{"compound": "S grain-boundary diffusion in bcc Mo, Σ9 (114)/[1-10] symmetric tilt boundary", "method": "PBEsol", "remark": "the same calculation in r2SCAN missed its lab check", "migration energy of the substitutional sulfur–molybdenum vacancy complex along [1-10] [eV]": 1.09, "migration energy of the substitutional sulfur–molybdenum vacancy complex along [22-1] [eV]": 2.01, "S interstitial/interstitialcy migration energy, [1-10] direction [eV]": 1.28}
{"compound": "amorphous In2O3", "system": "O atom (bonded to 4 In; 3.85 Å from the defect) at an O vacancy holding one H (charge -1; as H on metal; the missing O was bonded to 4 In; nearest metals In at 1.9 Å, In at 2.2 Å, In at 2.4 Å, In at 2.4 Å and In at 3.4 Å)", "method": "r2SCAN", "remark": "such values missed their lab check; a learned potential made the glass; it may ionize in a larger cell; metals trap two of the electrons, and in HSE06 such forms are almost never as stable as charge +1; includes a lasting rearrangement of the glass", "nuclear quadrupole coupling constant C_Q of ¹⁷O [MHz]": 3.14, "electric-field-gradient (EFG) asymmetry η": 0.61}
{"compound": "(0001)-oriented β-Si3N4 with a mixed surface termination of F (6.0 per nm²) and NH (6.0 per nm²)", "system": "ligand transfer F* + HBr → Br* + HF, which hands Br to a top Si atom (originally bonded to 3 N and 1 F), simulation cell with a 1.50 nm² cross-section parallel to the surface", "method": "r2SCAN+rVV10", "bromine-silicon distance in the transition-state geometry, for the bond that forms [Å]": 2.64, "hydrogen-fluorine distance in the transition-state geometry, for the bond that forms [Å]": 1.03, "H-Br separation at the saddle point (bond broken in the reaction) [Å]": 1.79, "F-Si separation at the saddle point (bond broken in the reaction) [Å]": 2.16, "lower bound on the imaginary frequency of the first-order saddle point [cm-1]": 194}
{"compound": "gallium dangling bond back-bonded to three arsenic atoms near the interface of Al2O3 with the (110) surface of In0.5Ga0.5As", "system": "1.2 Å into the In0.5Ga0.5As from interface 1, the upper (110) face of In0.5Ga0.5As against Al2O3, total charge 0, reaction: Ga-H + H2O → Ga-OH + H2", "method": "RPBE", "remark": "one path at one site in one model; not checked against measurements", "forward energy barrier [eV]": 0.77}
{"compound": "hexagonal GaN", "system": "complex formed by In at the Ga position and Mg at the Ga position, charge 0, spin 1/2, about C1 symmetry, nucleus: N with 2 Ga at 1.89 Å, 1 Mg at 2.03 Å and 1 In at 2.07 Å, 3.24 Å from the atom with the most spin", "method": "r2SCAN on HSE06 geometries", "remark": "may not be the lowest state of this charge; the cell is far too small for this state; sensitive to the k-mesh", "¹⁴N NQCC [MHz]": -1.87, "atomic spin population (Voronoi partitioning) [electrons]": 0.032}
{"compound": "monoclinic InGaZnO4", "space_group": "P2/m, monoclinic", "system": "complex formed by Si at the Ga position and an In vacancy, cation-ordered model, 6-fold O-coordinated In site, mean neighbour distance 2.19 Å, spin moment 2 μB at charge 0 and 1 μB at charge -1", "method": "r2SCAN", "remark": "one charge is never the lowest (negative U); the same atoms are lower as another defect; from an extrapolated curve; such values missed their lab check", "Franck–Condon energy EFC in final charge state 0, from the ground-state geometry of initial charge state -1 [eV]": 0.37, "Huang–Rhys factor in charge state 0, starting from the geometry of charge state -1": 8.8}
{"compound": "MgO(111) after surface hydroxylation, with 13.1 OH/nm² in bridging positions", "system": "W atom (bonded to 6 F, and to O of the surface) of intact adsorbed WF6, coverage 1.09 × 10¹⁴ cm⁻²", "method": "HSE06 ΔSCF on r2SCAN+rVV10 geometries", "remark": "its lab check passed, but had no case like this; its calibration, in a metal, may not carry over; at best metastable, as a reacted form is lower; a bond of the surface opens; less sure, as electrons probably drifted into a level that the hole pulls down; functionals disagree widely; less sure for a transition metal in a compound", "W 4f7/2 binding energy (referenced to the vacuum level of the adsorbate-free surface, calibrated to one measured line) [eV]": 39.99}
{"compound": "luzonite Ga0.75Al0.25As", "space_group": "P-43m, cubic", "system": "Ru at the Ga position, alloy with an ordered atomic arrangement", "method": "HSE06", "remark": "less sure for a partly filled d or f shell", "donor level (+1/0) above Ev [eV]": 0.71, "donor level (+1/0) below Ec [eV]": 0.96, "acceptor level (0/−1) above Ev [eV]": 1.14, "acceptor level (0/−1) below Ec [eV]": 0.53}
{"compound": "wurtzite AlN", "space_group": "P63mc", "system": "Sr on Al's site, charge 0, spin 1/2, about Cs symmetry", "method": "HSE06", "integrated spin density summed over all Al sites [electrons]": 0.00, "integrated spin density summed over all N sites [electrons]": 0.95, "integrated spin density summed over all Sr sites [electrons]": 0.05}
{"compound": "Si-terminated hexagonal MoSi2(10-11) with subsurface interstitial O", "system": "weakest-bound of 7 O_ads per cell (9.8 nm⁻²) taken to its lowest-energy site with depth between 2.15 and 4.3 Å, the rest remaining O_ads", "method": "rev-vdW-DF2", "remark": "the layer reconstructs the surface, and other reconstructions may be lower", "h_O above the clean-surface top atomic plane [Å]": -2.94, "d_min(O–Si) [Å]": 1.70, "d_min(O–Mo) [Å]": 2.02, "distance d_O–O to the nearest neighbouring O of the overlayer [Å]": 4.14, "AIM atomic charge q_O [e]": -1.42}
{"compound": "initially clean Cu(110) surface with N at a coverage of 2.8 × 10¹⁴ cm⁻²", "system": "recoil ejection of N from the surface, 0.72 nm² slab at 0 K, N launched at 5.247 eV along the outward normal from 0.02 Å below the top atom, 4 bonds to substrate Cu, single run", "method": "r2SCAN molecular dynamics", "kinetic energy of N along the surface normal at t = 110.26 fs [eV]": 0.12}
{"compound": "amorphous oxide with a metal composition of In:Ga:Zn = 4:1:1", "system": "O atom (bonded to 4 In; to 3 In and 1 Ga without the defect; 2.52 Å from the defect) at interstitial H (charge -1; as H on metal; nearest metals Ga at 1.6 Å, In at 2.0 Å, In at 3.1 Å, In at 3.3 Å and In at 3.4 Å)", "method": "r2SCAN", "remark": "not checked against measurements; a learned potential made the glass; usually not the lowest form at this charge; includes a lasting rearrangement of the glass; without the cell's charged background, about 0.2 eV higher per unit of positive charge; with the core hole its sign may differ", "initial-state chemical shift of the O 1s binding energy from its mean in the defect-free film [eV]": 0.19, "initial-state chemical shift of the O 1s XPS binding energy from the same atom's defect-free value [eV]": -0.03}
{"compound": "the gas-phase dissociation Hf(OMe)4(thf)⁺ → Hf(OMe)4 + THF⁺", "system": "thf: tetrahydrofuran", "method": "ωB97M-V//ωB97X-D3(BJ)", "remark": "not checked against measurements", "dissociation energy at 0 K [eV]": 1.81}
{"compound": "hexagonal BN", "system": "complex formed by Be at the B position and Be at the B position, at the measured lattice, charge +1, spin 3/2, about C1 symmetry, nucleus: N with 2 B at 1.46 Å and 1 Be at 1.67 Å, 2.55 Å from the atom with the most spin", "method": "DD-PBE0 on HSE06 geometries", "isotropic part of the nitrogen-14 hyperfine tensor [MHz]": 9.77, "axial part b of the ¹⁴N hyperfine interaction (A∥ = a_iso + 2b) [MHz]": 10.5, "¹⁴N NQCC [MHz]": 4.55, "atomic spin population (Voronoi partitioning) [electrons]": 0.650}
{"compound": "a-InZnO (In:Zn = 2:1)", "system": "O atom (of a hydroxyl; neighbours In at 2.22 Å (which has 5 O), In at 2.30 Å (5 O), In at 2.44 Å (6 O); H at 0.975 Å; 0.98 Å from the defect) at two interstitial H from a split H2 (charge 0; as one H on metal and a hydroxyl; the metals nearest to either H are Zn at 1.7 Å, In at 2.1 Å, In at 2.6 Å, In at 2.8 Å and In at 2.9 Å)", "method": "r2SCAN", "remark": "such values missed their lab check; a learned potential made the glass", "nuclear quadrupole coupling constant C_Q of ¹⁷O [MHz]": -5.22, "electric-field-gradient (EFG) asymmetry η": 0.38}
{"compound": "an O vacancy with added NH near the interface of orthorhombic Hf0.5Zr0.5O2(100) on amorphous SiO2", "system": "0.3 Å into the orthorhombic Hf0.5Zr0.5O2 from interface 1", "method": "HSE06", "remark": "one site in one model; a metastable level; the passivant doesn't stay bonded at the defect; the defect moves or rebonds away from this site; includes a wider rearrangement of the stack; its depth differs with its charge; this method missed its lab check", "ε(+4/+3) − E_VBM (orthorhombic Hf0.5Zr0.5O2) [eV]": 1.99}